Computed values

C6H16ClN in P31c
functional: r2SCAN + spin-orbit coupling
valence spin splitting: 2 meV
conduction spin splitting: 0.00 meV